Within r2SCAN+rVV10//rev-vdW-DF2, breakdown of CCHCCHC already adsorbed on ruthenium (0001) into CCHC* and CHC* (remark: the same calculation in rev-vdW-DF2 missed its lab check) is found to have an activation barrier relative to the adsorbed reactant of 1.19 eV.